Simulation summary

1. ordered Mg₀.₂₅Zn₀.₇₅S₀.₂₅Te₀.₇₅ [Amm2], under uniaxial strain of +1% in the [100] direction: HSE06 hybrid DFT longest distance from Zn to its first shell of neighbours 2.698 Å, mean transverse strain -0.284 %
2. MgZn₂Cl₆ [C2/m], biaxial ε∥ = -2.25%, (001) plane: r2SCAN+rVV10 longest distance from Zn to its first shell of neighbours 2.469 Å, strain normal to the (001) plane 2.679 %
3. Ag₂ZnSnSTe₃ [Cm], biaxial ε∥ = -1%, (001) plane: DFT (PBEsol) longest distance from Zn to its first shell of neighbours 2.667 Å, strain normal to the (001) plane 1.337 %
4. MgZn₂ [C2/c], biaxial ε∥ = +1%, (001) plane: r2SCAN meta-GGA longest distance from Zn to its first shell of neighbours 3.124 Å
5. Cu₃ZnAl₂ [Imma]: r2SCAN meta-GGA longest distance from Zn to its first shell of neighbours 2.559 Å
6. ordered Hg₀.₇₅Zn₀.₂₅S₀.₅Se₀.₅ [Cmm2], under uniaxial strain of -1% in the [100] direction: r2SCAN meta-GGA longest distance from Zn to its first shell of neighbours 2.476 Å, mean transverse strain 0.338 %
7. beta-Zn₂V₂O₇ [C2/m], biaxial ε∥ = -3%, (001) plane: HSE06 hybrid DFT longest distance from Zn to its first shell of neighbours 2.406 Å
8. ordered Cu₂Zn₀.₅Hg₀.₅GeSSe₃ [Cm], biaxial ε∥ = +1.5%, (001) plane: r2SCAN meta-GGA longest distance from Zn to its first shell of neighbours 2.519 Å, strain normal to the (001) plane -1.214 %
9. BaCa₂Zn₁₁ [Immm]: r2SCAN meta-GGA longest distance from Zn to its first shell of neighbours 3.138 Å
10. Zn₂LaAuTe₄ [P2/m]: r2SCAN meta-GGA (remark: doubtful: the cell's symmetry or starting geometry may have kept it from a lower structure) longest distance from Zn to its first shell of neighbours 2.996 Å
11. FeZn13 [C2/m], +1.2% biaxial strain in the (001) plane: r2SCAN meta-GGA longest distance from Zn to its first shell of neighbours 3.103 Å, strain normal to the (001) plane -0.926 %